{"formula": "the reaction CHCNH* → CHCN* + H* on Al/Cu-terminated η2-CuAl(001) (axes b < c < a)", "xc": "harmonic transition-state theory on RPBE//rev-vdW-DF2", "log10 of the forward rate constant in s⁻¹ at 200 °C": 5.4, "log10 of the forward rate constant in s⁻¹ at 300 °C": 6.8, "log10 of the forward rate constant in s⁻¹ at 400 °C": 7.7, "base-10 logarithm of the per-site reverse rate constant in s⁻¹ at 300 °C and unit coverages": 3.0}
{"formula": "β-Ga2O3", "sg": "C2/m", "case": "Ag on Ga's site, charge +2, on the Ga site with 6 O at 1.94 to 2.07 Å, atom: Ga with 4 O at 1.83 to 1.89 Å, 3.4 Å from the defect", "xc": "r2SCAN ΔSCF", "remark": "such values missed their lab check, which had only other elements", "initial-state term of ΔEB(Ga 2p) (defective minus perfect crystal, same site) [eV]": 0.82}
{"formula": "the aqueous cleavage of the Mo-O bond of MoO2(OH)-OMoO2OH (a cluster model of MoO3) by water", "case": "6 further explicit waters, in pure water, hydrolysis", "xc": "PBE0-D3(BJ)/SMD//B3LYP-D4", "remark": "this method missed its lab check; the metal has fewer neighbors than in many solids, so may react far more easily than its film; the metal may hold too few waters; ωB97M-V's barriers on metals are below measured ones; forms with a further bridge, which can be much lower, were left out", "Δ‡G at 25 °C (greatest increase from the reactants or any preceding local minimum) [kJ mol⁻¹]": 58.9, "log10 of the Eyring rate constant per bond (s⁻¹) in pure water at 25 °C": 2.5}
{"formula": "TiAlN2", "sg": "I41/amd", "case": "He trapped at a vacancy of N, He next to 2 Ti and 1 Al and 3 N", "xc": "r2SCAN+rVV10 on rescaled r2SCAN geometries", "remark": "not checked against measurements", "binding energy of interstitial helium to the vacancy excluding ZPE (positive for attraction) [eV]": 1.44, "vacancy trap binding energy for the helium interstitial (attraction positive, r2SCAN ZPVE included) [eV]": 1.48}